Hf-Co-Zn compound Hf6CoZn2 in P-62m, Nb-on-Hf substitution (Nb_Hf) (13-fold site), x_Nb = 5.56%; r²SCAN; lattice constant a: 7.749 Å; lattice constant c: 3.242 Å; mean distance from the doped site to its 13 nearest neighbours: 3.054 Å; change in volume per atom: -0.716 %
TiCoCu in P4/nmm, Pt substituting for Cu, 1 in 8; GGA-PBEsol; lattice constant a: 3.053 Å; lattice constant c: 8.082 Å; mean distance from the doped site to its 14 nearest neighbours: 2.761 Å; change in volume per atom: 1.564 %
Zr-Al compound Zr5Al4 in P63/mcm, Sn-on-Al substitution (Sn_Al) (13-fold site), 1 out of 16; r²SCAN; lattice constant a: 8.470 Å; lattice constant c: 5.806 Å; mean distance from the doped site to its 13 nearest neighbours: 3.189 Å; change in volume per atom: 0.954 %
FeIr3 in P4/mmm, Lu substituting for Ir (site 1 of 2), 1 in 24; GGA-PBEsol; lattice constant a: 3.789 Å; lattice constant c: 3.784 Å; mean distance from the doped site to its 12 nearest neighbours: 2.753 Å; change in volume per atom: 1.691 %
cadmium mercury zinc sulfide (CdHg2Zn3S6) in P3m1, Ga-on-Zn substitution (Ga_Zn) (site 1 of 3), 1 out of 12; r²SCAN; lattice constant a: 3.973 Å; lattice constant c: 19.94 Å; mean distance from the doped site to its 4 nearest neighbours: 2.367 Å; change in volume per atom: 0.741 %
CsCl-type RuSi in Pm-3m, Cu substituting for Si, 1 in 16; r²SCAN; lattice constant a: 2.912 Å; mean distance from the doped site to its 8 nearest neighbours: 2.578 Å; change in volume per atom: -0.176 %
KBiSeTe in R3m, P-on-Se substitution (P_Se), 1 out of 7; r²SCAN; lattice constant a: 4.394 Å; lattice constant c: 24.11 Å; mean distance from the doped site to its 6 nearest neighbours: 3.083 Å; change in volume per atom: -0.527 %
tantalum molybdenum silicide (Ta15MoSi8) in Imm2; r²SCAN; lattice constant a: 8.696 Å; lattice constant b: 10.09 Å; lattice constant c: 8.704 Å